Simulation summary

Experiment gives SiP2O7 (AIII, monoclinic, P21/c) a density of 3.046 g/cm³ (single crystal, X-ray density, X-ray diffraction). r²SCAN+rVV10 predicts that silicon diphosphate (space group P63/m, No. 176) has a volumetric mass density of 2.94 g/cm³, an energy above the lowest-energy combination of other phases of 13 meV per atom and a cohesive energy (E_coh) of 5.70 eV atom⁻¹.
r²SCAN gives Li7TaO6 (space group R3, No. 146) a total magnetic moment per atom of 0.0 Bohr magnetons per atom.
r²SCAN predicts that Zr2Re7N14 (space group Ama2, No. 40) has a rigidity modulus of 111 GPa and a Young's modulus of 286 GPa.
r²SCAN predicts that CsNaLiAlO3 (space group Cc, No. 9) has an E_f of -2.3 eV atom⁻¹.